Simulation summary

We ran DFT (r2SCAN) on the (100) facet of cubic germanium telluride in Fm-3m, #225 and found that its specific surface energy is 0.20 J/m^2.
We ran DFT (r2SCAN) on Co5Be3GeSi in R3m and found that its mean atomic volume is 9.5 Å3/atom.
When orthorhombic IrPO$_4$ in Imma, #74 is calculated with DFT (r2SCAN), the electronic dielectric constant used for the polaron calculation is 4.12 and the static relative permittivity ε$_s$ entering the polaron model is 5.9.
When monoclinic Y$_2$AsN$_3$ in Cm, #8 is calculated with HSE06 with spin-orbit coupling where it matters, at 300 K, the hole density-of-states effective mass (HSE06) is 2.05 m₀.
When the (110) facet of triclinic HgCd$_3$In$_2$As$_2$S$_4$ in P1, #1 is calculated with DFT (r2SCAN), the specific surface energy is 0.32 J/m^2.
We ran Boltzmann equation in r2SCAN on monoclinic CuAuSiTe$_3$ in Cm, #8 (temperature: 300) and found that its average frequency-normalised phonon linewidth at 300 K (Boltzmann transport, r2SCAN) is 10.20 %.
When K2Hf3O6(O2) in P-1 is calculated with r2SCAN0 (remark: without LO-TO splitting), the maximum zone-center phonon frequency (no LO-TO splitting) is 1004 cm⁻¹.
When chalcopyrite lithium indium telluride is calculated with Meep, on r2SCAN with the gap of HSE06, the extinction ratio of the wire-grid polariser at a wavelength of 248 nm is 39.5 dB and the wire grid polarizer transmission (248 nm) is 43 %.